With r²SCAN, we obtain for rhombohedral Ta3Zr2C4O [R-3m, rhombohedral] a r2SCAN logarithmically averaged phonon energy ħω_log of 22.3 meV, a London magnetic penetration depth of the defect-free crystal from r2SCAN of 46 nm, a clean-limit coherence length (r2SCAN) of 29 nm, a Fermi-surface variation of the superconducting energy gap Δ calculated with r2SCAN of 33 % and a λ⟨ω²⟩ (r2SCAN) of 1298 meV².

Calculations on C14 Laves phase Tc2Sc [P63/mmc, hexagonal] with r²SCAN yield a r2SCAN logarithmically averaged phonon energy ħω_log of 12.1 meV, a London magnetic penetration depth of the defect-free crystal from r2SCAN of 73 nm, a clean-limit coherence length (r2SCAN) of 7 nm, a Fermi-surface variation of the superconducting energy gap Δ calculated with r2SCAN of 48 %, a λ⟨ω²⟩ (r2SCAN) of 433 meV² and a B_c(0 K) of 410 mT.

Calculations on rhombohedral PtIrRa6 [R3, rhombohedral] with r²SCAN yield a r2SCAN logarithmically averaged phonon energy ħω_log of 4.7 meV and a λ × mean-squared phonon energy of 6 meV².

Calculations on cubic Mg2LaLi [F-43m, cubic] with r²SCAN yield a r2SCAN logarithmically averaged phonon energy ħω_log of 11.2 meV and a λ × mean-squared phonon energy of 50 meV².

Calculations on trigonal Ga2Sr3Ge4 [P31m, trigonal] with r²SCAN yield a r2SCAN logarithmically averaged phonon energy ħω_log of 9.6 meV, a London magnetic penetration depth of the defect-free crystal from r2SCAN of 85 nm, a clean-limit coherence length (r2SCAN) of 112 nm, a Fermi-surface variation of the superconducting energy gap Δ calculated with r2SCAN of 70 % and a λ⟨ω²⟩ (r2SCAN) of 101 meV².

Calculations on Ti3Ge [Pm-3m] with r²SCAN yield a r2SCAN logarithmically averaged phonon energy ħω_log of 13.2 meV, a London magnetic penetration depth of the defect-free crystal from r2SCAN of 73 nm, a clean-limit coherence length (r2SCAN) of 89 nm, a Fermi-surface variation of the superconducting energy gap Δ calculated with r2SCAN of 95 % and a λ⟨ω²⟩ (r2SCAN) of 209 meV².

With r²SCAN, we obtain for rhombohedral W2ScC3 [R-3m, rhombohedral] a r2SCAN logarithmically averaged phonon energy ħω_log of 22.0 meV, a London magnetic penetration depth of the defect-free crystal from r2SCAN of 73 nm, a clean-limit coherence length (r2SCAN) of 15 nm, a Fermi-surface variation of the superconducting energy gap Δ calculated with r2SCAN of 37 % and a λ⟨ω²⟩ (r2SCAN) of 1453 meV².

Calculations on hexagonal Pb3Tm5Ge [P63/mcm, hexagonal] with r²SCAN yield a r2SCAN logarithmically averaged phonon energy ħω_log of 8.5 meV, a London magnetic penetration depth of the defect-free crystal from r2SCAN of 122 nm, a clean-limit coherence length (r2SCAN) of 711 nm and a λ⟨ω²⟩ (r2SCAN) of 49 meV².

Calculations on hexagonal ZnNdSi [P-6m2, hexagonal] with r²SCAN yield a r2SCAN logarithmically averaged phonon energy ħω_log of 14.8 meV, a London magnetic penetration depth of the defect-free crystal from r2SCAN of 58 nm, a clean-limit coherence length (r2SCAN) of 725 nm and a λ⟨ω²⟩ (r2SCAN) of 159 meV².

Calculations on orthorhombic ordered Ta0.2Nb0.8Cd [Amm2, orthorhombic] with r²SCAN yield a r2SCAN logarithmically averaged phonon energy ħω_log of 11.9 meV, a London magnetic penetration depth of the defect-free crystal from r2SCAN of 59 nm, a clean-limit coherence length (r2SCAN) of 68 nm, a Fermi-surface variation of the superconducting energy gap Δ calculated with r2SCAN of 81 %, a λ⟨ω²⟩ (r2SCAN) of 188 meV² and a clean-limit depairing current density of 43 MA/cm².

With r²SCAN, we obtain for Ti3NbN4 [Pm-3m] a r2SCAN logarithmically averaged phonon energy ħω_log of 24.5 meV, a London magnetic penetration depth of the defect-free crystal from r2SCAN of 35 nm, a clean-limit coherence length (r2SCAN) of 19 nm, a Fermi-surface variation of the superconducting energy gap Δ calculated with r2SCAN of 43 % and a λ⟨ω²⟩ (r2SCAN) of 1316 meV².

Calculations on trigonal Sc6O5N [P-3m1, trigonal] with r²SCAN yield a r2SCAN logarithmically averaged phonon energy ħω_log of 18.5 meV, a London magnetic penetration depth of the defect-free crystal from r2SCAN of 52 nm, a clean-limit coherence length (r2SCAN) of 27 nm, a Fermi-surface variation of the superconducting energy gap Δ calculated with r2SCAN of 57 %, a λ⟨ω²⟩ (r2SCAN) of 819 meV² and a clean-limit depairing current density of 142 MA/cm².

Calculations on tetragonal Zr4N3 [P4/mmm, tetragonal] with r²SCAN yield a r2SCAN logarithmically averaged phonon energy ħω_log of 20.3 meV, a London magnetic penetration depth of the defect-free crystal from r2SCAN of 74 nm, a clean-limit coherence length of 13 nm, a Fermi-surface variation of the superconducting energy gap Δ calculated with r2SCAN of 64 % and a λ⟨ω²⟩ (r2SCAN) of 1001 meV².

Calculations on monoclinic Mo6NbN4 [C2/m, monoclinic] with r²SCAN yield a r2SCAN logarithmically averaged phonon energy ħω_log of 20.9 meV, a London magnetic penetration depth of the defect-free crystal from r2SCAN of 76 nm, a clean-limit coherence length of 36 nm, a Fermi-surface variation of the superconducting energy gap Δ calculated with r2SCAN of 43 % and a λ⟨ω²⟩ (r2SCAN) of 616 meV².

With r²SCAN, we obtain for cubic IrMo6Ge [Pm-3, cubic] a r2SCAN logarithmically averaged phonon energy ħω_log of 18.7 meV, a clean-limit London penetration depth of 65 nm, a clean-limit coherence length (r2SCAN) of 1129 nm and a λ⟨ω²⟩ (r2SCAN) of 187 meV².

Calculations on trigonal Zr3HfMgY2Li2N8 [P3m1, trigonal] with r²SCAN yield a r2SCAN logarithmically averaged phonon energy ħω_log of 37.0 meV, a London magnetic penetration depth of the defect-free crystal from r2SCAN of 64 nm, a clean-limit coherence length (r2SCAN) of 1473 nm and a λ⟨ω²⟩ (r2SCAN) of 753 meV².